First-principles data

bare Mo(110) versus amorphous Si2N2O with 1.7 NH2, 3.4 OH and 3.4 NH per nm², initial uptake of MoO2Cl2 after the inhibitor (dimethylamino)trimethylsilane (100 Pa; a layer with a one-molecule gap in each cell wherever it stays), p$_{precursor}$ = 10 Pa
functional: transition-state theory on rev-vdW-DF2//r2SCAN+rVV10 (no better than guessing on published processes)
remark: this method missed its lab check on sticking probabilities; first steps on ideal surfaces, not a film's selectivity; one patch of a glass that a learned potential made; the slab has a lower form; this approach missed its lab check on selectivity; uptake on Mo(110) may be too high
base-10 logarithm of the uptake rate on Mo(110) relative to Si$_2$N$_2$O at 250 °C: 1.5
base-10 logarithm of the uptake rate on Mo(110) relative to Si$_2$N$_2$O at 400 °C: 2.4
base-10 logarithm of the uptake rate on Mo(110) relative to Si$_2$N$_2$O at 550 °C: 3.0